Calculated properties

Q: What does HSE06 ΔSCF on r2SCAN+rVV10 geometries give for a surface Hf atom (bonded to 6 O, and to O of the adsorbate; 3.9 Å below the adsorbate-free surface's top heavy atom) beside intact adsorbed HCOOH on a-HfO$_2$ with F coverage of 6.7 nm⁻² (coverage 0.84 × 10¹⁴ cm⁻²) (remark: its lab check passed, but had no case like this; one small patch, and a learned potential made the glass; the surface is metastable, as it has a lower form; its calibration, in a metal, may not carry over; at best metastable, as a reacted form is lower; a bond of the surface opens; less sure for a transition metal in a compound)?
A: The BE(Hf 4f7/2) relative to E$_{vac}$ of the surface prior to adsorption (single-line experimental calibration) is 22.46 eV.